Q: What does r²SCAN give for Ti$_{4}$Nb$_{3}$Sn (P4/mmm)?
A: The electron occupation of the 5p subshell per tin atom is 3.1 and the occupied Sn 5p band centre relative to E$_{F}$ is -3.13 eV.

Task: estimate the r²SCAN result for AgAl5 (Pmmm).
Answer: electron occupation of the 4d subshell per silver atom 9.7, occupied Ag 4d band centre relative to E$_{F}$ -5.96 eV, electron occupation of the 3p subshell per aluminum atom 2.1 and occupied Al 3p band centre relative to E$_{F}$ -4.47 eV

Task: estimate the r²SCAN result for Sc$_{4}$PdGa$_{12}$ (Im-3m).
Answer: electron occupation of the 3d subshell per scandium atom 2.0, occupied Sc 3d band centre relative to E$_{F}$ -2.24 eV, electron occupation of the 4d subshell per palladium atom 9.2, occupied Pd 4d band centre relative to E$_{F}$ -4.36 eV, electron occupation of the 4s subshell per gallium atom 1.1 and occupied Ga 4s band centre relative to E$_{F}$ -6.67 eV

Q: What does r2SCAN+rVV10 give for AgScSnTe$_{3}$ (P2$_{1}$/m)?
A: The electron occupation of the 4d subshell per silver atom is 9.9, the centroid of the occupied Ag 4d PDOS (E$_{VBM}$ = 0) is -4.64 eV, the electron occupation of the 3d subshell per scandium atom is 1.7, the centroid of the occupied Sc 3d PDOS (E$_{VBM}$ = 0) is -2.30 eV, the electron occupation of the 5s subshell per tin atom is 1.9 and the centroid of the occupied Sn 5s PDOS (E$_{VBM}$ = 0) is -6.25 eV.

Task: estimate the r²SCAN result for O8RuSnSr4 (P4/mmm).
Answer: electron occupation of the 5s subshell per tin atom 0.6, occupied Sn 5s band centre relative to E$_{F}$ -8.34 eV, electron occupation of the 5p subshell per tin atom 0.9, occupied Sn 5p band centre relative to E$_{F}$ -5.59 eV, electron occupation of the 4d subshell per ruthenium atom 5.9 and occupied Ru 4d band centre relative to E$_{F}$ -4.04 eV

Task: estimate the r2SCAN+rVV10 result for C$_{18}$H$_{20}$N$_{6}$O$_{10}$ (C2).
Answer: electron occupation of the 2p subshell per carbon atom 2.6, centroid of the occupied C 2p PDOS (E$_{VBM}$ = 0) -5.06 eV, electron occupation of the 1s subshell per hydrogen atom 0.6, centroid of the occupied H 1s PDOS (E$_{VBM}$ = 0) -6.30 eV, electron occupation of the 2p subshell per oxygen atom 4.6 and centroid of the occupied O 2p PDOS (E$_{VBM}$ = 0) -3.69 eV

Q: What does r²SCAN give for Sr$_{2}$MnNi$_{3}$As$_{4}$ (P-4m2)?
A: The electron occupation of the 3d subshell per manganese atom is 5.6, the occupied Mn 3d band centre relative to E$_{F}$ is -3.30 eV, the electron occupation of the 3d subshell per nickel atom is 8.9, the occupied Ni 3d band centre relative to E$_{F}$ is -1.81 eV, the electron occupation of the 4s subshell per arsenic atom is 1.7 and the occupied As 4s band centre relative to E$_{F}$ is -11.44 eV.

Task: estimate the r²SCAN result for Y$_{2}$RhPd (Fm-3m).
Answer: electron occupation of the 4d subshell per yttrium atom 2.0, occupied Y 4d band centre relative to E$_{F}$ -2.53 eV, electron occupation of the 4d subshell per rhodium atom 8.4, occupied Rh 4d band centre relative to E$_{F}$ -2.38 eV, electron occupation of the 4d subshell per palladium atom 9.3 and occupied Pd 4d band centre relative to E$_{F}$ -3.52 eV

Task: estimate the r²SCAN result for Hf$_{3}$VFe$_{4}$ (P4/mmm).
Answer: electron occupation of the 5d subshell per hafnium atom 3.2, occupied Hf 5d band centre relative to E$_{F}$ -2.39 eV, electron occupation of the 3d subshell per vanadium atom 3.9, occupied V 3d band centre relative to E$_{F}$ -2.21 eV, electron occupation of the 3d subshell per iron atom 6.8 and occupied Fe 3d band centre relative to E$_{F}$ -2.06 eV

Task: estimate the r²SCAN result for strontium lanthanum gallate (I4mm).
Answer: electron occupation of the 5d subshell per lanthanum atom 1.2, centroid of the occupied La 5d PDOS (E$_{VBM}$ = 0) -1.87 eV, electron occupation of the 4f subshell per lanthanum atom 0.2, centroid of the occupied La 4f PDOS (E$_{VBM}$ = 0) -1.15 eV, electron occupation of the 4s subshell per gallium atom 0.5 and centroid of the occupied Ga 4s PDOS (E$_{VBM}$ = 0) -5.68 eV

Task: estimate the r2SCAN+U result for K4PaPu3O12 (Im-3m).
Answer: electron occupation of the 6d subshell per plutonium atom 1.5, centroid of the occupied Pu 6d PDOS (E$_{VBM}$ = 0) -3.11 eV, electron occupation of the 5f subshell per plutonium atom 4.6, centroid of the occupied Pu 5f PDOS (E$_{VBM}$ = 0) -1.84 eV, electron occupation of the 2p subshell per oxygen atom 4.7 and centroid of the occupied O 2p PDOS (E$_{VBM}$ = 0) -2.22 eV

Q: What does r²SCAN give for W$_{6}$Mo (R-3)?
A: The electron occupation of the 5d subshell per tungsten atom is 4.9, the occupied W 5d band centre relative to E$_{F}$ is -3.24 eV, the electron occupation of the 4d subshell per molybdenum atom is 5.2 and the occupied Mo 4d band centre relative to E$_{F}$ is -3.13 eV.

Task: estimate the r²SCAN result for SrGeO3 (P212121).
Answer: electron occupation of the 4s subshell per germanium atom 0.6, centroid of the occupied Ge 4s PDOS (E$_{VBM}$ = 0) -6.37 eV, electron occupation of the 4p subshell per germanium atom 1.0, centroid of the occupied Ge 4p PDOS (E$_{VBM}$ = 0) -3.32 eV, electron occupation of the 2p subshell per oxygen atom 5.1 and centroid of the occupied O 2p PDOS (E$_{VBM}$ = 0) -1.58 eV

Task: estimate the r2SCAN+rVV10 result for C$_{12}$H$_{15}$ClN$_{4}$O$_{3}$ (P-1).
Answer: electron occupation of the 2p subshell per nitrogen atom 3.6, centroid of the occupied N 2p PDOS (E$_{VBM}$ = 0) -5.82 eV, electron occupation of the 3p subshell per chlorine atom 5.7 and centroid of the occupied Cl 3p PDOS (E$_{VBM}$ = 0) -0.95 eV

Q: What does r²SCAN give for SrBe$_{2}$H$_{6}$ (C2/m)?
A: The electron occupation of the 1s subshell per hydrogen atom is 1.2 and the centroid of the occupied H 1s PDOS (E$_{VBM}$ = 0) is -2.08 eV.

Q: What does r2SCAN+rVV10 give for Rb$_{5}$KBr$_{6}$ (C2/m)?
A: The electron occupation of the 4p subshell per rubidium atom is 6.0, the centroid of the occupied Rb 4p PDOS (E$_{VBM}$ = 0) is -8.69 eV, the electron occupation of the 3p subshell per potassium atom is 6.0, the centroid of the occupied K 3p PDOS (E$_{VBM}$ = 0) is -11.46 eV, the electron occupation of the 4p subshell per bromine atom is 5.8 and the centroid of the occupied Br 4p PDOS (E$_{VBM}$ = 0) is -0.40 eV.